Simulation summary

SevenNet-l3i5 (machine-learned potential) predicts that Sn2Ge4TeSe5 [P1] has an E_mix (ref. SnGe2Te3 and SnGe2Se3, both Cm) of 2.848 meV per atom.